AlGa₂N₃Zr₆ (C2/m, #12)
functional: r2SCAN
E_f: -1.21 eV/atom

CaGaLa₂ (P4mm, #99)
functional: HSE06
remark: doubtful: it includes the strain energy of another functional's geometry
E_f: -0.25 eV/atom

Al₂La₄O (I4/mmm, #139)
functional: LDA
remark: doubtful: it includes the strain energy of another functional's geometry
E_f: -0.98 eV/atom

potassium tetrachloroplatinate (P4/mmm, #123)
functional: LDA
E_f: -1.53 eV/atom
experiment: formation enthalpy = -254.7 kcal/mol (298 K)

AlAsBiP (P-4m2, #115)
functional: SCAN
remark: doubtful: it includes the strain energy of another functional's geometry
E_f: -0.03 eV/atom

BaMgZn2Ga2 (P-3m1)
functional: PET-OMat-S (machine-learned potential)
E_f: -0.28 eV/atom

Al₂AsIn₄Sb₅ (P3m1, #156)
functional: r2SCAN
E_f: -0.25 eV/atom

Cu3Si (P63/mmc)
functional: r2SCAN-L
E_f: 0.00 eV/atom
experiment: Cu3Si (phase not stated): formation enthalpy = -13.6 kJ/mol, or -0.0352 eV/atom

Ge₃Si₇ (I-4m2, #119)
functional: MACE-MPA-0 (machine-learned potential)
E_f: 0.01 eV/atom

C₃Nb₃Ta₂V (P3m1, #156)
functional: BEEF-vdW
E_f: -0.53 eV/atom

ReSSe₃Ti (P3m1, #156)
functional: r2SCAN
remark: doubtful: it includes the strain energy of another functional's geometry
E_f: -0.71 eV/atom

Ca₂Pb₃SnTe₆ (C2, #5)
functional: r2SCAN
E_f: -0.92 eV/atom

SeTeW (Pm, #6)
functional: RPA@r2SCAN
E_f: -0.35 eV/atom

As₂B₃InN₂ (P3m1, #156)
functional: r2SCAN+SOC
E_f: 0.11 eV/atom

GaInLa₂O₆ (R-3, #148)
functional: LDA
E_f: -2.90 eV/atom

AlAs₂Ga₃P₂ (Amm2, #38)
functional: r2SCAN
E_f: -0.53 eV/atom